Ti3Cu2 (I4/mmm) by optPBE-vdW => formation energy -0.08 eV atom⁻¹
ZnAlBiTe (R3m) by DFT-PBEsol => formation energy -0.13 eV atom⁻¹
Na₂ThPbSeS₃ (Pm) by SevenNet-0 (machine-learned potential) => formation energy -1.33 eV atom⁻¹
Ni₆AgSb (P6̄m2) by DFT-HSE06 (remark: doubtful) => formation energy -0.07 eV atom⁻¹
ZnGa₂STeSe₂ (P1) by MS-B86bl => formation energy -0.54 eV atom⁻¹
Cu₃Ag (I4/mmm) by DFT (LDA) (remark: doubtful: it includes the strain energy of another functional's geometry) => formation energy 0.09 eV atom⁻¹
Sn₂Ge₅C (Cmm2) by PET-MAD-S 1.6 (machine-learned potential) => formation energy 0.34 eV atom⁻¹
TaTiC (P31m) by DFT-HSE06 => formation energy -0.69 eV atom⁻¹
Ti₃N (Cmmm) by WC (remark: doubtful: it includes the strain energy of another functional's geometry) => formation energy -1.08 eV atom⁻¹
MgIn₂HfO₆ (R3) by SevenNet-l3i5 (machine-learned potential) => formation energy -2.35 eV atom⁻¹
Cs₄SSe (R3̄m) by DFT-r2SCAN => formation energy -1.26 eV atom⁻¹
Ti3Nb2Cu (P4/mmm) by DFT-HSE06 (remark: doubtful: it includes the strain energy of another functional's geometry) => formation energy 0.10 eV atom⁻¹
Cu₄Zn₂Ge₂Se₅S₃ (P1) by DFT-HSE06 => formation energy -0.53 eV atom⁻¹
RuPt₃ (Pmmm) by DFT-HSE06 (remark: doubtful: it includes the strain energy of another functional's geometry) => formation energy 0.02 eV atom⁻¹
In₄LaY (F4̄3m) by PET-OMAD-S (machine-learned potential) => formation energy -0.46 eV atom⁻¹
Sr₄BaS₅ (I4/mmm) by rSCAN (remark: doubtful: it includes the strain energy of another functional's geometry) => formation energy -2.43 eV atom⁻¹
TiSi (P4/mmm) by DFT-HSE06 (remark: doubtful: it includes the strain energy of another functional's geometry) => formation energy 0.08 eV atom⁻¹; vs lab value: TiSi (orthorhombic, Pnma): formation enthalpy = -39.2 kcal/mol
ZrNbGeS₆ (P3m1) by DFT-HSE06 (remark: doubtful: it includes the strain energy of another functional's geometry) => formation energy -0.97 eV atom⁻¹
AuPbBi (P3m1) by DFT-HSE06 (remark: doubtful: it relaxed to a cell whose proportions differ from the given one's by over 8%) => formation energy -0.02 eV atom⁻¹
NbCuZn (Cmcm) by BEEF-vdW => formation energy 0.08 eV atom⁻¹
Pt2NiGa (P4/mmm) by MACE-MPA-0 (machine-learned potential) => formation energy -0.45 eV atom⁻¹
Pd₂B (I4/mcm) by RPA@PBEsol (remark: doubtful: it includes the strain energy of another functional's geometry) => formation energy -0.10 eV atom⁻¹
Ca2Os2SiGeC (Cm) by DFT-r2SCAN => formation energy -0.55 eV atom⁻¹
Ru₂GaAl (P4/mmm) by DFT (LDA) => formation energy -0.47 eV atom⁻¹
La₂AsO₂ (I4/mmm) by DFT-HSE06 => formation energy -2.77 eV atom⁻¹
WNi3 (I4/mmm) by DFT-PBEsol => formation energy -0.11 eV atom⁻¹
Al4P2AsSb (Amm2) by rSCAN => formation energy -0.55 eV atom⁻¹
CaCdO₂ (P3₁21) by WC => formation energy -2.02 eV atom⁻¹
Ti₄AgZn (P4/mmm) by DFT-r2SCAN => formation energy -0.12 eV atom⁻¹
Mo₂WH₃ (Cmcm) by RPA@r2SCAN => formation energy 0.11 eV atom⁻¹
YPtAs (P6₃mc) by TPSS => formation energy -1.22 eV atom⁻¹
Cd3HgSTe3 (Pm) by DFT-HSE06 => formation energy -0.52 eV atom⁻¹